Calculated properties

addition channel of the gas-phase CrO<sub>2</sub>Cl<sub>2</sub> + N<sub>2</sub>H<sub>4</sub> reaction leading to CrO(NH<sub>2</sub>NH)(OH)Cl<sub>2</sub> / PBE0-D3(BJ) on a saddle from the learned potential OrbMol-v2 (remark: not checked against measurements; DFT didn't confirm this saddle) / transition-state electronic energy relative to the separated reactants (singlet path) 30.9 kJ/mol
TiN(111)/o-Hf<sub>0.5</sub>Zr<sub>0.5</sub>O<sub>2</sub>/TiN(111) capacitor with 5.6 excess O atoms/nm², N atom (bonded to 5 Ti at 2.05 to 2.16 Å and 1 La at 2.42 Å; bonded to the added La; 1.1 Å into the electrode from the electrode's outer plane that the polarization points towards) at La on Ti's site (0.3 Å outside the electrode's outer plane that the polarization points towards) in a stack / LAK ΔSCF on r2SCAN geometries (remark: atoms' shifts narrowly missed their lab check; one small model of the interface; the oxide has a head-to-head domain wall) / core-level N 1s binding energy (from the Fermi level, calibrated to one measured line) 397.03 eV / core-level N 1s binding-energy shift (relative to the mean line inside the electrode without the defect) 0.13 eV
a Si dangling bond (backed by two Si and one O) with added O near the interface of Al2O3 on Si(001), 0.6 Å into the Si from interface 2, the lower (001) face of Si against Al2O3 / HISS (remark: one site in one model; the site was built around H, so may be tight; a lower structure may be missing; the passivant also bonds to other atoms; not checked against measurements) / binding energy (positive if bound) relative to a free O atom (charge -1 before and after) 7.69 eV / binding energy (positive if bound) relative to a free O atom (Fermi level at the VBM of Si) 6.50 eV / binding energy (positive if bound) relative to a free O atom (Fermi level at mid-gap of Si) 7.61 eV / binding energy (positive if bound) relative to a free O atom (Fermi level at the CBM of Si) 7.69 eV
perovskite-phase PbTiO<sub>3</sub> with Zr occupying 4 of the Ti sites in 8 formula units, one SQS, stress-free, space group Cc / r2SCAN+rVV10 (remark: not checked against measurements) / effective coordination number of Ti 4.8 / largest displacement of Ti from its ideal site 0.31 Å / mean bond length of Zr 2.079 Å / shortest bond of Zr 2.016 Å / effective coordination number of Zr 5.7 / largest displacement of Zr from its ideal site 0.22 Å
a-InGaZnO<sub>4</sub> (cooling rate 3 K/ps), O atom (bonded to 2 In and 1 Zn at 1.93 to 2.09 Å), defect-free quenched configuration #6 / LAK on r2SCAN geometries (remark: such values missed their lab check; a learned potential made the glass) / quadrupole coupling C_Q of ¹⁷O 3.50 MHz
single Hf adatom at a densely packed step edge of Ir(100) / RPBE (remark: the same calculation in r2SCAN+rVV10 missed its lab check on barriers) / hopping barrier on the upper terrace 1.134 eV / hopping barrier along the step's foot 0.690 eV / barrier for descending the step by a hop, from its upper edge 1.786 eV / Ehrlich-Schwoebel barrier by a hop (descent saddle less terrace saddle) 0.805 eV / barrier for descending the step by exchange, from its upper edge 1.416 eV / Ehrlich-Schwoebel barrier by exchange (descent saddle less terrace saddle) 0.435 eV
W self-diffusion along the Σ5 (001) twist grain boundary in bcc W / r²SCAN (remark: this method missed its lab check) / formation energy of the W vacancy 1.76 eV / formation energy of the W self-interstitial 1.92 eV
monoclinic HfO<sub>2</sub>, C<sub>O</sub>-V<sub>O</sub> complex, O sites with 4 Hf ligands, mean bond length 2.20 Å, and 3 Hf ligands, mean bond length 2.08 Å, net spin moment 1 μB when the charge is +3 and 0 μB when it is +2, metastable geometry at charge +3 / HISS (remark: it has rearranged away from the named sites; one charge is never the lowest (negative U)) / mass-weighted displacement ΔQ between the charge states (+3/+2) 3.38 amu^½ Å / largest displacement of an atom between the charge states (+3/+2) 0.16 Å